DFT-r2SCAN run on Bi2Sr3BaO (I4mm) finished: Eg (r2SCAN, no SOC) = 1.07 eV
DFT-r2SCAN run on Lu2CaO4 (Cmcm) finished: Eg (r2SCAN, no SOC) = 3.48 eV
DFT-r2SCAN run on GaKP2O7 (P21/c) finished: Eg (r2SCAN, no SOC) = 5.49 eV
DFT-r2SCAN run on CaYP7O20 (C2/c) finished: Eg (r2SCAN, no SOC) = 6.24 eV
DFT-r2SCAN run on Rb2Pt(SeO3)2 (C2/m) finished: Eg (r2SCAN, no SOC) = 2.36 eV
DFT-r2SCAN run on ZnTl2RbBr5 (I4/mcm) finished: Eg (r2SCAN, no SOC) = 3.38 eV
DFT-r2SCAN run on PdCs2H2 (Pnnm) finished: Eg (r2SCAN, no SOC) = 1.80 eV
DFT-r2SCAN run on LiP7 (I41/acd) finished: Eg (r2SCAN, no SOC) = 1.90 eV
DFT-r2SCAN run on InKP (C2/m) finished: Eg (r2SCAN, no SOC) = 0.98 eV
DFT-r2SCAN run on Ba6RhAs2I3 (C2/m) finished: Eg (r2SCAN, no SOC) = 1.77 eV
DFT-r2SCAN run on Hg2CdS3 (Cmc21) finished: Eg (r2SCAN, no SOC) = 0.46 eV
DFT-r2SCAN run on dipotassium monosulfide (Fm-3m) finished: Eg (r2SCAN, no SOC) = 2.80 eV
DFT-r2SCAN run on BaZr(BO3)2 (R-3c) finished: Eg (r2SCAN, no SOC) = 4.86 eV
DFT-r2SCAN run on Zn2Rb3Cs3O5 (Cm) finished: Eg (r2SCAN, no SOC) = 2.05 eV
DFT-r2SCAN run on PtGeS (P213) finished: Eg (r2SCAN, no SOC) = 1.21 eV
DFT-r2SCAN run on bismuth metaphosphate (P21/c) finished: Eg (r2SCAN, no SOC) = 5.34 eV